Computed values

Ga-Zn-O in the amorphous phase (Ga:Zn at. ratio 1:5), Zn atom (bonded to 4 O; 3.98 Å from the defect) at an O vacancy (charge 0; the missing O was bonded to 4 Zn; nearest metals Zn at 1.3 Å, Zn at 1.7 Å, Zn at 1.8 Å, Zn at 2.9 Å and Zn at 3.5 Å) by r2SCAN meta-GGA (remark: not checked against measurements; a learned potential made the glass; with the core hole its sign may differ) → initial-state ΔBE(Zn 1s) vs. the Zn mean in the defect-free film -0.20 eV, initial-state chemical shift of the Zn 1s XPS binding energy from the same atom's defect-free value -0.19 eV
a-InGaZnO (In:Ga:Zn = 1:3:6), Zn atom (bonded to 4 O; 3.85 Å from the defect) at an O vacancy (charge 0; the missing O was bonded to 1 Ga and 3 Zn; nearest metals Zn at 1.5 Å, Ga at 1.6 Å, Zn at 2.0 Å, Zn at 2.7 Å and Zn at 3.5 Å) by r2SCAN meta-GGA (remark: not checked against measurements; a learned potential made the glass; with the core hole its sign may differ) → initial-state ΔBE(Zn 1s) vs. the Zn mean in the defect-free film 0.19 eV, initial-state chemical shift of the Zn 1s XPS binding energy from the same atom's defect-free value 0.26 eV
amorphous In-Ga-Zn oxide (In:Ga:Zn = 2:3:1), Zn atom (bonded to 4 O; 3.20 Å from the defect) at interstitial H (charge +1; as a hydroxyl; nearest metals Ga at 2.5 Å, In at 2.6 Å, In at 2.6 Å, In at 2.8 Å and Zn at 3.2 Å) by r2SCAN meta-GGA (remark: not checked against measurements; a learned potential made the glass; includes a lasting rearrangement of the glass; without the cell's charged background, about 0.2 eV higher per unit of positive charge; with the core hole its sign may differ) → initial-state ΔBE(Zn 1s) vs. the Zn mean in the defect-free film 0.18 eV, initial-state chemical shift of the Zn 1s XPS binding energy from the same atom's defect-free value 0.05 eV
a-InGaZnO (In:Ga:Zn = 2:1:3), Zn atom (bonded to 4 O; 2.25 Å from the defect) at two interstitial H from a split H2 (charge 0; as one H on metal and a hydroxyl; the metals nearest to either H are Zn at 1.7 Å, Zn at 1.8 Å, Zn at 2.2 Å, In at 2.6 Å and In at 2.8 Å) by r2SCAN meta-GGA (remark: not checked against measurements; a learned potential made the glass; with the core hole its sign may differ) → initial-state ΔBE(Zn 1s) vs. the Zn mean in the defect-free film 0.01 eV, initial-state chemical shift of the Zn 1s XPS binding energy from the same atom's defect-free value 0.26 eV
In-Zn-O in the amorphous phase (In:Zn at. ratio 2:1), Zn atom (bonded to 4 O; 2.98 Å from the defect) at interstitial H (charge +1; as a hydroxyl; nearest metals Zn at 2.4 Å, Zn at 2.6 Å, In at 2.7 Å, In at 2.9 Å and In at 2.9 Å) by r2SCAN meta-GGA (remark: not checked against measurements; a learned potential made the glass; without the cell's charged background, about 0.2 eV higher per unit of positive charge; with the core hole its sign may differ) → initial-state ΔBE(Zn 1s) vs. the Zn mean in the defect-free film 0.55 eV, initial-state chemical shift of the Zn 1s XPS binding energy from the same atom's defect-free value 0.01 eV
underdense amorphous InGaZnO4 of density 5.24 g/cm³, Zn atom (bonded to 4 O; 3.84 Å from the defect) at an O vacancy (charge +2; the missing O was bonded to 1 In, 1 Ga and 1 Zn; nearest metals Ga at 2.4 Å, In at 2.5 Å, Zn at 2.6 Å, Ga at 2.8 Å and Zn at 3.3 Å) by r2SCAN meta-GGA (remark: not checked against measurements; a learned potential made the glass; without the cell's charged background, about 0.2 eV higher per unit of positive charge; with the core hole its sign may differ) → initial-state ΔBE(Zn 1s) vs. the Zn mean in the defect-free film 0.37 eV, initial-state chemical shift of the Zn 1s XPS binding energy from the same atom's defect-free value 0.15 eV
a-InGaZnO (In:Ga:Zn = 3:1:1), Zn atom (bonded to 4 O; 2.28 Å from the defect) at interstitial H (charge -1; as a hydroxyl; nearest metals Zn at 2.3 Å, In at 2.5 Å, Zn at 2.5 Å, In at 2.7 Å and In at 3.0 Å) by r2SCAN meta-GGA (remark: not checked against measurements; a learned potential made the glass; metals trap two of the electrons, and in HSE06 such forms are almost never as stable as charge +1; without the cell's charged background, about 0.2 eV higher per unit of positive charge; with the core hole its sign may differ) → initial-state ΔBE(Zn 1s) vs. the Zn mean in the defect-free film 0.08 eV, initial-state chemical shift of the Zn 1s XPS binding energy from the same atom's defect-free value 0.10 eV
a-InGaZnO (In:Ga:Zn = 1:1:2), Zn atom (bonded to 4 O; 3.40 Å from the defect) at an O vacancy (charge +2; the missing O was bonded to 2 In and 2 Zn; nearest metals Zn at 2.3 Å, In at 2.3 Å, In at 2.3 Å, Zn at 2.8 Å and Zn at 3.2 Å) by r2SCAN meta-GGA (remark: not checked against measurements; a learned potential made the glass; without the cell's charged background, about 0.2 eV higher per unit of positive charge; with the core hole its sign may differ) → initial-state ΔBE(Zn 1s) vs. the Zn mean in the defect-free film 0.00 eV, initial-state chemical shift of the Zn 1s XPS binding energy from the same atom's defect-free value 0.13 eV
a-InGaZnO (In:Ga:Zn = 1:1:4), Zn atom (bonded to 4 O; 3.07 Å from the defect) at interstitial H (charge +1; as a hydroxyl; nearest metals Zn at 2.3 Å, Ga at 2.4 Å, Zn at 2.5 Å, Ga at 2.6 Å and Zn at 3.1 Å) by r2SCAN meta-GGA (remark: not checked against measurements; a learned potential made the glass; includes a lasting rearrangement of the glass; without the cell's charged background, about 0.2 eV higher per unit of positive charge; with the core hole its sign may differ) → initial-state ΔBE(Zn 1s) vs. the Zn mean in the defect-free film -0.02 eV, initial-state chemical shift of the Zn 1s XPS binding energy from the same atom's defect-free value -0.08 eV
In-Zn-O in the amorphous phase (In:Zn at. ratio 1:3), Zn atom (neighbours O at 1.94, 2.00 and 2.04 Å; H at 1.58 Å; nearest metal Zn at 2.95 Å; 1.58 Å from the defect) at interstitial H (charge -1; as H on metal; nearest metals Zn at 1.6 Å, In at 1.9 Å, Zn at 2.4 Å, Zn at 3.1 Å and Zn at 3.4 Å) by r2SCAN meta-GGA (remark: not checked against measurements; a learned potential made the glass; usually not the lowest form at this charge; without the cell's charged background, about 0.2 eV higher per unit of positive charge; with the core hole its sign may differ) → initial-state ΔBE(Zn 1s) vs. the Zn mean in the defect-free film 0.42 eV, initial-state chemical shift of the Zn 1s XPS binding energy from the same atom's defect-free value 0.59 eV
amorphous In-Zn oxide (In:Zn = 1:5), Zn atom (bonded to 4 O; 3.91 Å from the defect) at interstitial H (charge +1; as a hydroxyl; nearest metals Zn at 2.3 Å, Zn at 2.4 Å, Zn at 2.5 Å, Zn at 2.6 Å and Zn at 3.1 Å) by r2SCAN meta-GGA (remark: not checked against measurements; a learned potential made the glass; without the cell's charged background, about 0.2 eV higher per unit of positive charge; with the core hole its sign may differ) → initial-state ΔBE(Zn 1s) vs. the Zn mean in the defect-free film 0.06 eV, initial-state chemical shift of the Zn 1s XPS binding energy from the same atom's defect-free value -0.04 eV
a-InGaZnO (In:Ga:Zn = 1:3:2), Zn atom (bonded to 4 O; 3.91 Å from the defect) at interstitial H (charge -1; as H on metal; nearest metals In at 1.8 Å, In at 2.3 Å, Ga at 2.4 Å, Ga at 2.7 Å and Ga at 3.1 Å) by r2SCAN meta-GGA (remark: not checked against measurements; a learned potential made the glass; usually not the lowest form at this charge; includes a lasting rearrangement of the glass; without the cell's charged background, about 0.2 eV higher per unit of positive charge; with the core hole its sign may differ) → initial-state ΔBE(Zn 1s) vs. the Zn mean in the defect-free film 0.08 eV, initial-state chemical shift of the Zn 1s XPS binding energy from the same atom's defect-free value 0.08 eV
amorphous Ga-Zn oxide (Ga:Zn = 1:1), Zn atom (bonded to 4 O; 2.44 Å from the defect) at interstitial H (charge +1; as a hydroxyl; nearest metals Zn at 2.4 Å, Zn at 2.4 Å, Zn at 2.6 Å, Ga at 2.7 Å and Zn at 2.7 Å) by r2SCAN meta-GGA (remark: not checked against measurements; a learned potential made the glass; includes a lasting rearrangement of the glass; without the cell's charged background, about 0.2 eV higher per unit of positive charge; with the core hole its sign may differ) → initial-state ΔBE(Zn 1s) vs. the Zn mean in the defect-free film 0.13 eV, initial-state chemical shift of the Zn 1s XPS binding energy from the same atom's defect-free value -0.27 eV
Ga-Zn-O in the amorphous phase (Ga:Zn at. ratio 5:1), Zn atom (bonded to 4 O; 3.76 Å from the defect) at an O vacancy with one H 2.1 Å away (charge -1; as H on metal; the missing O was bonded to 3 Ga; the metals nearest to the vacant site are Ga at 1.5 Å, Ga at 1.7 Å, Ga at 2.5 Å, Ga at 3.5 Å and Zn at 3.5 Å) by r2SCAN meta-GGA (remark: not checked against measurements; a learned potential made the glass; metals trap two of the electrons; without the cell's charged background, about 0.2 eV higher per unit of positive charge; with the core hole its sign may differ) → initial-state ΔBE(Zn 1s) vs. the Zn mean in the defect-free film -0.11 eV, initial-state chemical shift of the Zn 1s XPS binding energy from the same atom's defect-free value 0.03 eV
Ga-Zn-O in the amorphous phase (Ga:Zn at. ratio 1:2), Zn atom (bonded to 5 O; to 4 O without the defect; 3.46 Å from the defect) at an O vacancy (charge +2; the missing O was bonded to 1 Ga and 3 Zn; nearest metals Ga at 1.8 Å, Zn at 2.2 Å, Zn at 2.3 Å, Zn at 2.3 Å and Zn at 3.1 Å) by r2SCAN meta-GGA (remark: not checked against measurements; a learned potential made the glass; without the cell's charged background, about 0.2 eV higher per unit of positive charge; with the core hole its sign may differ) → initial-state ΔBE(Zn 1s) vs. the Zn mean in the defect-free film 0.35 eV, initial-state chemical shift of the Zn 1s XPS binding energy from the same atom's defect-free value 0.50 eV
a-InGaZnO (In:Ga:Zn = 5:1:3), Zn atom (bonded to 5 O; to 4 O without the defect; 3.44 Å from the defect) at interstitial H (charge -1; as H on metal; nearest metals Zn at 1.7 Å, In at 1.9 Å, Zn at 2.6 Å, In at 3.2 Å and In at 3.3 Å) by r2SCAN meta-GGA (remark: not checked against measurements; a learned potential made the glass; usually not the lowest form at this charge; includes a lasting rearrangement of the glass; without the cell's charged background, about 0.2 eV higher per unit of positive charge; with the core hole its sign may differ) → initial-state ΔBE(Zn 1s) vs. the Zn mean in the defect-free film 0.01 eV, initial-state chemical shift of the Zn 1s XPS binding energy from the same atom's defect-free value -0.02 eV
amorphous Ga-Zn oxide (Ga:Zn = 2:1), Zn atom (bonded to 4 O; 3.86 Å from the defect) at interstitial H (charge -1; as H on metal; nearest metals Ga at 1.5 Å, Ga at 3.3 Å, Zn at 3.3 Å, Ga at 3.3 Å and Ga at 3.4 Å) by r2SCAN meta-GGA (remark: not checked against measurements; a learned potential made the glass; usually not the lowest form at this charge; includes a lasting rearrangement of the glass; without the cell's charged background, about 0.2 eV higher per unit of positive charge; with the core hole its sign may differ) → initial-state ΔBE(Zn 1s) vs. the Zn mean in the defect-free film -0.34 eV, initial-state chemical shift of the Zn 1s XPS binding energy from the same atom's defect-free value 0.00 eV
a-InGaZnO (In:Ga:Zn = 10:1:1), Zn atom (bonded to 4 O; 3.83 Å from the defect) at interstitial H (charge -1; as H on metal; nearest metals In at 1.9 Å, In at 2.0 Å, Zn at 2.5 Å, In at 3.0 Å and In at 3.6 Å) by r2SCAN meta-GGA (remark: not checked against measurements; a learned potential made the glass; usually not the lowest form at this charge; without the cell's charged background, about 0.2 eV higher per unit of positive charge; with the core hole its sign may differ) → initial-state ΔBE(Zn 1s) vs. the Zn mean in the defect-free film -0.17 eV, initial-state chemical shift of the Zn 1s XPS binding energy from the same atom's defect-free value -0.10 eV
a-InGaZnO (In:Ga:Zn = 5:1:6), Zn atom (bonded to 4 O; 3.17 Å from the defect) at interstitial H (charge -1; as H on metal; nearest metals In at 1.9 Å, In at 2.1 Å, Zn at 2.7 Å, Zn at 2.9 Å and In at 3.1 Å) by r2SCAN meta-GGA (remark: not checked against measurements; a learned potential made the glass; usually not the lowest form at this charge; without the cell's charged background, about 0.2 eV higher per unit of positive charge; with the core hole its sign may differ) → initial-state ΔBE(Zn 1s) vs. the Zn mean in the defect-free film -0.06 eV, initial-state chemical shift of the Zn 1s XPS binding energy from the same atom's defect-free value 0.09 eV
a-InGaZnO (In:Ga:Zn = 1:4:1), Zn atom (with a share of the trapped electrons; neighbours O at 1.89, 1.95 and 2.09 Å; nearest metal In at 2.61 Å; 3.49 Å from the defect) at interstitial H (charge -1; as a hydroxyl; nearest metals Ga at 2.3 Å, Ga at 2.5 Å, Ga at 2.5 Å, Ga at 2.9 Å and In at 3.3 Å) by r2SCAN meta-GGA (remark: not checked against measurements; a learned potential made the glass; metals trap two of the electrons, and in HSE06 such forms are almost never as stable as charge +1; includes a lasting rearrangement of the glass; without the cell's charged background, about 0.2 eV higher per unit of positive charge; with the core hole its sign may differ) → initial-state ΔBE(Zn 1s) vs. the Zn mean in the defect-free film 0.41 eV, initial-state chemical shift of the Zn 1s XPS binding energy from the same atom's defect-free value 0.19 eV
a-InGaZnO (In:Ga:Zn = 3:2:1), Zn atom (bonded to 4 O; 2.04 Å from the defect) at an O vacancy with one H 3.5 Å away (charge -1; as H on metal; the missing O was bonded to 1 Ga and 3 Zn; the metals nearest to the vacant site are Zn at 1.5 Å, Ga at 1.7 Å, Zn at 2.0 Å, In at 3.3 Å and Ga at 3.5 Å) by r2SCAN meta-GGA (remark: not checked against measurements; a learned potential made the glass; metals trap two of the electrons, and in HSE06 such forms are almost never as stable as charge +1; without the cell's charged background, about 0.2 eV higher per unit of positive charge; with the core hole its sign may differ) → initial-state ΔBE(Zn 1s) vs. the Zn mean in the defect-free film 0.18 eV, initial-state chemical shift of the Zn 1s XPS binding energy from the same atom's defect-free value 0.51 eV
In-Zn-O in the amorphous phase (In:Zn at. ratio 5:1), Zn atom (bonded to 4 O; to 5 O without the defect; 2.25 Å from the defect) at interstitial H (charge -1; as a hydroxyl; nearest metals Zn at 2.2 Å, In at 2.4 Å, In at 2.5 Å, In at 2.7 Å and In at 3.1 Å) by r2SCAN meta-GGA (remark: not checked against measurements; a learned potential made the glass; the structure isn't a minimum in HSE06; it may ionize in a larger cell; metals trap two of the electrons, and in HSE06 such forms are almost never as stable as charge +1; includes a lasting rearrangement of the glass; without the cell's charged background, about 0.2 eV higher per unit of positive charge; with the core hole its sign may differ) → initial-state ΔBE(Zn 1s) vs. the Zn mean in the defect-free film 0.23 eV, initial-state chemical shift of the Zn 1s XPS binding energy from the same atom's defect-free value 0.42 eV
amorphous In-Zn oxide (In:Zn = 1:1), Zn atom (bonded to 4 O; 3.45 Å from the defect) at an O vacancy holding one H (charge +1; as H on metal; the missing O was bonded to 1 In and 2 Zn; nearest metals Zn at 1.7 Å, Zn at 1.9 Å, In at 2.2 Å, Zn at 3.3 Å and Zn at 3.5 Å) by r2SCAN meta-GGA (remark: not checked against measurements; a learned potential made the glass; without the cell's charged background, about 0.2 eV higher per unit of positive charge; with the core hole its sign may differ) → initial-state ΔBE(Zn 1s) vs. the Zn mean in the defect-free film -0.16 eV, initial-state chemical shift of the Zn 1s XPS binding energy from the same atom's defect-free value 0.04 eV
a-InGaZnO (In:Ga:Zn = 1:2:1), Zn atom (bonded to 4 O; to 5 O without the defect; 3.19 Å from the defect) at an O vacancy holding one H (charge +1; as H on metal; the missing O was bonded to 1 In and 2 Ga; nearest metals Ga at 1.6 Å, Ga at 2.8 Å, In at 2.8 Å, In at 2.9 Å and Zn at 3.2 Å) by r2SCAN meta-GGA (remark: not checked against measurements; a learned potential made the glass; without the cell's charged background, about 0.2 eV higher per unit of positive charge; with the core hole its sign may differ) → initial-state ΔBE(Zn 1s) vs. the Zn mean in the defect-free film 0.02 eV, initial-state chemical shift of the Zn 1s XPS binding energy from the same atom's defect-free value 0.16 eV